## monoclinic HfO2 (space group P21/c), Cr on Hf's site, charge +1, spin 1/2, about C1 symmetry, nucleus: Hf with 7 O at 2.02 to 2.25 Å, 3.1 Å from the atom with the most spin
r2SCAN on HSE06 geometries results
remark: hardly checked against measurements for such a metal; the isotropic part lacks core polarization
Hf-177 isotropic HFCC: 33.3 MHz
b(¹⁷⁷Hf) in A∥ = a + 2b: 1.79 MHz